First-principles data

r2SCAN meta-GGA run on ZrNiIr in Imma, (100) surface, no spin finished: work function = 4.3 eV
the Boltzmann equation for a metal (on r2SCAN's electron-phonon coupling, with PBEsol's spin-orbit correction) run on TaGe2 in P6222 finished: mean free path of electrons at 300 K in r2SCAN, with any correction for spin-orbit coupling = 5.5 nm, phonon-limited resistivity at 300 K = 43.52 μΩ cm, resistivity at 300 K of a square wire 8 nm wide in r2SCAN, with any correction for spin-orbit coupling = 56.6 μΩ cm, Drude lifetime of the electrons at 300 K in r2SCAN, with any correction for spin-orbit coupling = 7.8 fs, ratio of the highest to the lowest resistivity by direction in r2SCAN, with any correction for spin-orbit coupling = 1.08, phonon-limited resistivity at 300 K along the best direction in r2SCAN, with any correction for spin-orbit coupling = 41.33 μΩ cm; vs experiment: resistivity = 35 μΩ cm (CrSi2 type, 298 K)
r2SCAN meta-GGA run on C1b MnCoSb(1 0 0) surface finished: surface energy = 1.6 J/m2
HSE06 hybrid DFT run on cristobalite-type BPO4 in I-4 finished: static dielectric constant = 5
r2SCAN's bands fitted to HSE06's (with spin-orbit coupling) run on cinnabar (HgS) in #154 finished: band gap of the bands used, in HSE06 with spin-orbit coupling = 2.11 eV
r2SCAN meta-GGA run on SrIrGe3 in #107 finished: net magnetic moment = 0.0 μB/atom
r2SCAN+rVV10 run on GdPt2Si2(1 0 1) surface in #129 finished: surface energy = 1.7 J/m2
r2SCAN+U run on DyFeO3(2 1 1) surface in #221 (remark: perhaps lowered by a distortion) finished: surface energy = 1.5 J/m2
r2SCAN meta-GGA run on Zr10Sn3Bi3 in #189 finished: net magnetic moment = 0.0 μB/atom
strained cells' stresses (r2SCAN) run on CaZn2P2 in #164 finished: longitudinal modulus, as AMSET was given it = 142 GPa
r2SCAN meta-GGA run on Rb3BiO4 in R3c finished: bulk modulus = 20 GPa
r2SCAN meta-GGA run on BaPtGaSn2(1 0 1) surface in #107 finished: surface energy = 0.8 J/m2
r2SCAN+U run on Zn2Ge3O8 in #186 finished: density = 5.92 g/cm³, energy above competing phases = 43 meV/atom; vs experiment: Zn2Ge3O8 (ordered spinel, P4332): density = 5.72 g/cm³ (X-ray density)
r2SCAN meta-GGA run on InGaTeO6 in #150 finished: electronic permittivity = 3.99, lowest optical vibration at Γ = 110 cm⁻¹, highest vibration at Γ, with the longitudinal shift = 776 cm⁻¹
r2SCAN+rVV10 run on Bi6SeO12 in #148 finished: density = 8.97 g/cm³, energy above competing phases = 89 meV/atom, cohesive energy = 3.90 eV/atom
r2SCAN+rVV10 run on Sr4Se3 in #166 finished: density = 4.05 g/cm³, energy above competing phases = 44 meV/atom, cohesive energy = 4.26 eV/atom, states at Fermi level = 0.19 per eV per atom